DFT results

When ordered Mg$_{0.125}$Zn$_{0.875}$O (space group P3m1) (-3% (0001) biaxial strain) is calculated with GGA-PBEsol, the conduction-band effective mass is 0.16 m0.
Measurements on GaN (F-43m) find an electron mass of 0.15 m_e (zincblende). We ran r²SCAN on zincblende gallium nitride (space group F$\bar{4}$3m) and found that its conduction-band effective mass is 0.16 m0.